[PBE0] TiZrHfPb3O9 (space group P3m1): calculated band gap = 4.80 eV
[HSE06@PBE] PbSnSeTe (space group Pmn21): calculated band gap = 0.86 eV
[GW (G0W0@PBE)] ZrHfSn2O6 (space group R3m): calculated band gap = 3.57 eV
[DFT-HSE06] AlGa2As3 (space group P3m1), under uniaxial strain of +2% in the [11-20] direction: calculated band gap = 1.44 eV